- monoclinic HfTaSe$_2$Te$_2$ (P2/m), 2D sheet, 3L: rVV10 WF 4.72 eV
- LiCN (Pnma), (110) surface, 10.1 Å film: TASK electron affinity 0.92 eV
- rhombohedral PtAl$_4$Si(10-10) slab (R-3m), d$_{slab}$ = 3.7 Å: HSE06 computed energy gap 0.00 eV
- trigonal ZrP$_2$O$_6$F$_2$ (P-3m1), 2D sheet, 3L: r²SCAN+D3(BJ) ionization potential (IP) 8.31 eV
- orthorhombic CaAl$_2$Te$_4$ (Cccm), Ge on the Al site, 1-in-12 replacement: BEEF-vdW (remark: doubtful: it includes the strain energy of another functional's geometry) ΔE$_{sub}$ 1.43 eV
- rhombohedral PtPd$_3$Ga$_4$ (R3), Zn on the Ga site (next to 6 Ga, 6 Pd and 1 Pt), 1-in-16 replacement: r2SCAN ΔE$_{sub}$ 0.35 eV
- Ti2Ag (I4/mmm), (100) surface, 4.4 Å film: HSE06 computed energy gap 0.00 eV
- triclinic ordered Hg$_{0.75}$Zn$_{0.125}$Cd$_{0.125}$Te (P1): PBEsol volume per atom 33.7 Å³/atom
- orthorhombic ordered Si$_{0.5}$Ge$_{0.25}$Sn$_{0.25}$ (Imm2), Bi on the Sn site, 1-in-8 replacement: r2SCAN lattice constant a 4.096 Å, b lattice parameter 13.45 Å, lattice parameter c 7.081 Å, mean dopant-site bond length (CN = 4) 2.723 Å, relative change in volume per atom 0.905 %
- MgCd3Cu6Ga2 (P3m1): r2SCAN E$_f$ -0.12 eV/atom
- trigonal W$_2$TiMoTe$_8$ (P3m1), Ta on the W site (site 1 of 2), 1-in-6 replacement: r²SCAN+rVV10 lattice constant a 3.600 Å, lattice parameter c 28.14 Å, mean dopant-site bond length (CN = 6) 2.772 Å, relative change in volume per atom 0.291 %
- rhombohedral Ni$_5$Cu$_3$ (R-3m), neutral vacant Ni site (site 2 of 3), 32-atom host supercell: r2SCAN DOS near E$_F$ (about ±0.4 eV) 0.962 states/eV per atom, spin polarization near the Fermi level -59.53 %, total spin magnetic moment of the cell 9.77 μ_B, highest spin moment of any atom 0.594 μ_B
- monoclinic ordered Tl$_2$S$_{0.5}$Se$_{0.5}$(0 1 0) slab (C2/m), d$_{slab}$ = 4.4 Å: HSE06 computed energy gap 1.71 eV
- Ru2PtGa3, (010) film, about 13 Å thick ({110} on the underlying cubic axes), with Fe for the outermost Ru: PBEsol net spin moment 0.37 μB per atom
- RhPd3 (I4/mmm), (100) surface, 7.7 Å film: HSE12s net spin moment 0.74 μB per atom
- Ta4PdIr11 (Ama2), far pair: HSE12s (remark: doubtful: it includes the strain energy of another functional's geometry) pairwise interaction energy ΔE$_{int}$ (positive = repulsive) 0.004 eV
- CdHg2Zn2Se5 (R3m): r2SCAN volume per atom 26.6 Å³/atom
- monoclinic SrMg$_5$Se$_2$S$_4$ (C2): ωB97X (remark: doubtful: it includes the strain energy of another functional's geometry) energy relative to the composition-weighted average of SrMg$_5$Se$_6$ and SrMg$_5$S$_6$ in their C2/m forms 12.40 meV atom⁻¹
- tetragonal Co$_2$AgAl$_3$(1 1 0) slab (P4/mmm), d$_{slab}$ = 10.0 Å: PBEsol mean distance to the closest neighbouring atom 2.462 Å, geometric slab thickness excluding atomic radii 8.254 Å, minimum atomic pair distance r$_{min}$ 2.345 Å
- trigonal MgNi$_5$Te$_6$ (P-31m): PBEsol (remark: doubtful: the cell and its end members may not have kept one structure) energy relative to the composition-weighted average of MgTe and NiTe in their P63/mmc forms 106.1 meV atom⁻¹
- monoclinic TaPtTe$_5$ (P2$_1$/m), neutral vacant Te site (2-fold site), 28-atom host supercell: r²SCAN+D3(BJ) DOS near E$_F$ (about ±0.4 eV) 0.326 states/eV per atom
- monoclinic AgHS (C2/m), neutral H interstitial, 24-atom host supercell: r2SCAN maximum host-atom displacement Δr$_{max}$ 0.684 Å
- trigonal MgZn$_2$S$_2$Se (P3m1), neutral vacant Mg site (next to 4 S), 48-atom host supercell: LDA (remark: doubtful: the moment doesn't fit the electron count, so bands are partly filled on this k-mesh) total spin magnetic moment of the cell 1.56 μ_B, highest spin moment of any atom 0.360 μ_B
- AgZnGaSe3 (Cm), (010) surface, 10.0 Å film: r²SCAN+SOC (remark: doubtful: it includes the strain energy of another functional's geometry) surface energy γ 0.32 J m-2
- orthorhombic CuPSe(0 0 1) slab (Pnma), d$_{slab}$ = 10.7 Å: HISS WF 5.59 eV
- trigonal PtCu$_2$Al$_2$(11-20) slab (P3m1), d$_{slab}$ = 4.1 Å: HISS+SOC computed energy gap 0.00 eV
- tetragonal InAsO$_4$ (I4$_1$/amd): HSE06 E$_f$ -1.45 eV/atom; vs measured: InAsO4 (phase not stated): formation enthalpy -233.8 kcal/mol (298 K)
- orthorhombic Mg$_3$S$_2$Se (Immm): MACE-MPA-0 (machine-learned potential) volume per atom 18.7 Å³/atom
- tetragonal NbCu$_2$(1 0 0) slab (I4/mmm), d$_{slab}$ = 6.8 Å: LDA (remark: doubtful: it includes the strain energy of another functional's geometry) surface energy γ 2.45 J m-2
- tetragonal LaIr$_2$GaGe(1 0 0) slab (P4/nmm), d$_{slab}$ = 12.6 Å: r2SCAN WF 3.77 eV
- monoclinic ordered Ba$_{0.5}$Ca$_{0.5}$AuBi (C2/m): SevenNet-0 (machine-learned potential) volume per atom 29.9 Å³/atom
- monoclinic MgZrTa$_2$O$_8$ (P2), neutral vacant Ta site (site 1 of 2), 24-atom cell, chemical potentials of the pure elements: HSE06 (remark: doubtful: it includes the strain energy of another functional's geometry) ΔE$_f$ 18.70 eV